We ran r2SCAN+rVV10 on Ba2BiI (R-3m) and found that its computed band gap is 1.08 eV.
We ran r²SCAN on MoAlB MAB phase and found that its density is 6.41 g/cm³, its cohesive energy is 5.62 eV/atom and its states at Fermi level is 0.22 per eV per atom. Experiment gives it a density of 6.373 g/cm³.
We ran r2SCAN+rVV10 on Na₂SnO₂ (#61) and found that its formation energy is -1.61 eV/atom.
We ran HSE on KIO₃ (#121) and found that its computed least direct gap is 4.18 eV. Experiment gives KIO3 (P1) an optical gap of 4.02 eV (single crystal, 298 K, optical absorption edge).
We ran r2SCAN+rVV10 on Pd2BiTe (P-6m2) and found that its width of the hyperbolic range of photon energy is 0.00 eV, its chroma C* is 5, its lightness L* is 84, its redness a* is 2, its yellowness b* is 5 and its least plasma energy over polarisations is 4.83 eV.
We ran r²SCAN on Sr₂GaGe (#38) and found that its net magnetic moment is 0.00 μB/atom.
When Zn₆SiO₈ (#121) is calculated with HSE, the computed least direct gap is 3.36 eV, the density is 5.02 g/cm³ and the energy above competing phases is 36 meV/atom.
When Zr₂ZnGa₅ (#139) is calculated with r²SCAN, the computed band gap is 0.00 eV.
We ran HSE on K₃AgCl₂ (#164) and found that its computed least direct gap is 1.94 eV.
When Cs2KSbBr6 (Fm-3m) is calculated with HSE, the computed least direct gap is 3.59 eV.
We ran r²SCAN on FrUNbO₆ (#76) and found that its shear modulus is 47 GPa and its Young's modulus is 115 GPa.
When RbSrI₃ (#62) is calculated with r²SCAN, the volume is 47.7 Å³/atom.
When Bi2Po2Te (P-3m1) is calculated with r2SCAN+D4, the density is 8.63 g/cm³ and the energy above competing phases is -9 meV/atom.
When Tl₂AgCuS₂ (#49) is calculated with r²SCAN, the electronic permittivity is 12.25, the lowest optical vibration is 29 cm⁻¹, the highest vibration at Γ, with the longitudinal shift is 244 cm⁻¹ and the frequency of Cu in step with its own copies is 80 cm⁻¹.
When Na2SnSb2 (I-42d) is calculated with DD-r2SCANH with spin-orbit coupling, the computed band gap is 1.17 eV.
When TiRh₂Be (#225) is calculated with r²SCAN, the phonon-limited resistivity at 300 K is 10.2 μΩ cm.
We ran phonons at Γ and the response to a field (r2SCAN+rVV10) on MoSeS (#187) (temperature: 300, bands: hse06, carriers: holes, doping: 19) and found that its static permittivity, as AMSET was given it is 12.7 and its polar phonon's effective energy is 36 meV.
We ran r²SCAN on ZrNiGe (#62) and found that its density is 7.93 g/cm³, its energy above competing phases is 33 meV/atom, its cohesive energy is 5.56 eV/atom and its states at Fermi level is 0.17 per eV per atom.
We ran r²SCAN on AgZnAsO₄ (#82) and found that its formation energy is -1.22 eV/atom.
We ran scattering in proportion to the density of states in r2SCAN with spin-orbit coupling on BaCaGe (#129) (temperature: 300, doping: 20) and found that its Seebeck coefficient with 10²⁰ electrons per cm³ at 300 K, with scattering in proportion to the density of states is 3 μV/K and its Seebeck coefficient with 10²⁰ holes per cm³ at 300 K, with scattering in proportion to the density of states is 37 μV/K.
When NbNi₅Ga₄ (#166) is calculated with r²SCAN (remark: the magnetic order is undecided), the largest atomic moment is 0.45 μB, the magnetisation is 0.00 T, the size of the spin polarisation at Fermi level is 0.0 % and the lead of parallel spins over the best other order is -1 meV per magnetic atom.
We ran r²SCAN on CaAg2 (Fd-3m) and found that its net magnetic moment is 0.00 μB/atom.
We ran r²SCAN on cementite-type Cr₃C and found that its formation energy is 0.11 eV/atom.
We ran r2SCAN+rVV10 on TiGePo (I4/mmm) and found that its volume is 22.8 Å³/atom.